DFT results

Compound & Space group & Functional & Result \\
\hline
Hf4FeRh3 & P4/mmm & r2SCAN & Fermi-level DOS including spin-orbit effects 0.61 per eV per atom; cohesive energy per atom with spin-orbit coupling (SOC) 6.28 eV atom⁻¹ \\
Ta2Nb5Ir & I4/mmm & r2SCAN & Fermi-level DOS including spin-orbit effects 0.65 per eV per atom; cohesive energy per atom with spin-orbit coupling (SOC) 6.90 eV atom⁻¹ \\
Zr4PtN2 & Cmcm & r2SCAN & Fermi-level DOS including spin-orbit effects 0.48 per eV per atom; cohesive energy per atom with spin-orbit coupling (SOC) 6.79 eV atom⁻¹ \\
Ba3Pt2In9 & Immm & r2SCAN & Fermi-level DOS including spin-orbit effects 0.48 per eV per atom \\
ScWCr4 & F-43m & r2SCAN & Fermi-level DOS including spin-orbit effects 0.55 per eV per atom; cohesive energy per atom with spin-orbit coupling (SOC) 4.01 eV atom⁻¹ \\
La3CuAu & Cmcm & r2SCAN & Fermi-level DOS including spin-orbit effects 0.84 per eV per atom \\
Pd6CuSb2 & C2/m & r2SCAN & Fermi-level DOS including spin-orbit effects 0.38 per eV per atom \\
Mg3Au2Zn9 & Immm & r2SCAN & Fermi-level DOS including spin-orbit effects 0.27 per eV per atom \\
AcNp2O8 & C2/m & r2SCAN & Fermi-level DOS including spin-orbit effects 0.71 per eV per atom \\
LaCoIr2Al4 & R-3m & r2SCAN & Fermi-level DOS including spin-orbit effects 0.38 per eV per atom; cohesive energy per atom with spin-orbit coupling (SOC) 5.24 eV atom⁻¹ \\
HfNbZn2 & P4/mmm & r2SCAN & Fermi-level DOS including spin-orbit effects 0.51 per eV per atom; cohesive energy per atom with spin-orbit coupling (SOC) 4.00 eV atom⁻¹ \\
Y3RhPt2ZnIn2 & Amm2 & r2SCAN & Fermi-level DOS including spin-orbit effects 0.68 per eV per atom \\